DFT results

Ruddlesden-Popper Sr$_2$TiO$_4$ (I4/mmm) | r2SCANh | static dielectric constant: 55.4 [experiment: static permittivity 37 (ceramic, microwave frequency)]